Computed values

We ran r2SCAN+rVV10 on O-deficient antipolar orthorhombic (Pbca) Hf0.25Zr0.75O2 with 3.12% of the O sites vacant, uncompensated (zero external stress, random alloy modelled by one Zr24Hf8O62 SQS) (remark: not checked against measurements) and found that its pseudocubic short-axis length is 5.024 Å, its intermediate pseudo-cubic cell parameter is 5.055 Å and its longest edge of the pseudocubic cell is 5.250 Å.
We ran GGA-PBEsol on HfO2 in the polar orthorhombic Pca2_1 phase (polar-phase (011) in-plane lattice, ε_∥ = +3%, this phase in its lowest-energy epitaxial orientation) (remark: not checked against measurements) and found that its pseudocubic short-axis length is 5.030 Å, its intermediate pseudo-cubic cell parameter is 5.073 Å and its longest edge of the pseudocubic cell is 5.385 Å.
When Ce-doped tetragonal Hf0.25Zr0.75O2 (P42/nmc) with 3.12% of the cation sites substituted (zero external stress, random alloy modelled by one Zr24Hf7CeO64 SQS) is calculated with r2SCAN+rVV10, the pseudocubic short-axis length is 5.085 Å, the intermediate pseudo-cubic cell parameter is 5.085 Å and the longest edge of the pseudocubic cell is 5.204 Å.
We ran r2SCAN+rVV10 on m-phase HfO2 (P21/c) with a titanium content of 6.25% of all cations (lattice-matched to the polar phase's (111) plane under -3% biaxial strain, own minimum-energy orientation, cation disorder from a single Hf30Ti2O64 SQS) (remark: not checked against measurements; the monoclinic phase is strongly distorted) and found that its pseudocubic short-axis length is 4.996 Å, its intermediate pseudo-cubic cell parameter is 5.111 Å and its longest edge of the pseudocubic cell is 5.315 Å.
We ran r2SCAN+rVV10 on t-phase Hf0.5Zr0.5O2 (P42/nmc) with 3.12% Mg (cation-site basis) and 1.56% compensating O vacancies (O-site basis) (lattice-matched to the polar phase's (001) plane under +1% biaxial strain, own minimum-energy orientation, cation disorder from a single Zr16Hf15MgO63 SQS) (remark: not checked against measurements; the tetragonal cell is distorted, and is tetragonal only on average) and found that its pseudocubic short-axis length is 5.049 Å, its intermediate pseudo-cubic cell parameter is 5.088 Å and its longest edge of the pseudocubic cell is 5.294 Å.
When Sr-doped antipolar orthorhombic Pbca ZrO2 with 3.12% Sr on the cation sites and 1.56% charge-compensating O vacancies on the O sites (lattice-matched to the polar phase's (001) plane under +2% biaxial strain, own minimum-energy orientation, cation disorder from a single Zr31SrO63 SQS) is calculated with r2SCAN+rVV10 (remark: not checked against measurements), the pseudocubic short-axis length is 4.968 Å, the intermediate pseudo-cubic cell parameter is 5.167 Å and the longest edge of the pseudocubic cell is 5.387 Å.
When monoclinic (P21/c) HfO2 with La on 6.25% of the cation sites and compensating vacancies on 1.56% of the O sites (clamped to the polar phase's (001) plane at +1% biaxial strain, in its own lowest orientation, one quasi-random Hf30La2O63 cell) is calculated with LDA (remark: not checked against measurements), the pseudocubic short-axis length is 5.053 Å, the intermediate pseudo-cubic cell parameter is 5.184 Å and the longest edge of the pseudocubic cell is 5.263 Å.
We ran LDA on Hf0.5Zr0.5O2:Ba (6.25 cat%) in the monoclinic P21/c phase with compensating V_O on 3.12% of sites (zero external stress, random alloy modelled by one Hf15Zr15Ba2O62 SQS) (remark: not checked against measurements) and found that its pseudocubic short-axis length is 5.050 Å, its intermediate pseudo-cubic cell parameter is 5.220 Å and its longest edge of the pseudocubic cell is 5.234 Å.
When t-phase Hf0.5Zr0.5O2 (P42/nmc) with 9.38% Cd (cation-site basis) and 4.69% compensating O vacancies (O-site basis) (zero external stress, random alloy modelled by one Zr15Hf14Cd3O61 SQS) is calculated with r2SCAN+rVV10 (remark: not checked against measurements; the tetragonal cell is distorted, and is tetragonal only on average), the pseudocubic short-axis length is 5.099 Å, the intermediate pseudo-cubic cell parameter is 5.109 Å and the longest edge of the pseudocubic cell is 5.128 Å.
When ZrO2:Ca (3.12 cat%) in the monoclinic P21/c phase with compensating V_O on 1.56% of sites (lattice-matched to the polar phase's (001) plane under +2% biaxial strain, own minimum-energy orientation, cation disorder from a single Zr31CaO63 SQS) is calculated with LDA (remark: not checked against measurements), the pseudocubic short-axis length is 5.120 Å, the intermediate pseudo-cubic cell parameter is 5.120 Å and the longest edge of the pseudocubic cell is 5.318 Å.
When tetragonal (P42/nmc) Hf0.5Zr0.5O2 with In on 6.25% of the cation sites and Ta on 6.25% of the cation sites (stress-free, one quasi-random Hf14Zr14In2Ta2O64 cell) is calculated with HSE06 (remark: not checked against measurements), the pseudocubic short-axis length is 5.068 Å, the intermediate pseudo-cubic cell parameter is 5.074 Å and the longest edge of the pseudocubic cell is 5.216 Å.
When t-phase Hf0.5Zr0.5O2 (P42/nmc) with 12.5% Y (cation-site basis) and 3.12% compensating O vacancies (O-site basis) (lattice-matched to the polar phase's (111) plane under +2% biaxial strain, own minimum-energy orientation, cation disorder from a single Hf14Zr14Y4O62 SQS) is calculated with r²SCAN (remark: not checked against measurements; the tetragonal cell is distorted, and is tetragonal only on average), the pseudocubic short-axis length is 5.152 Å, the intermediate pseudo-cubic cell parameter is 5.167 Å and the longest edge of the pseudocubic cell is 5.219 Å.